Simulation summary

1. Al5P2As2Sb (space group Cm), (010) surface, 4.0 Å film: BEEF-vdW CBM depth below vacuum 3.81 eV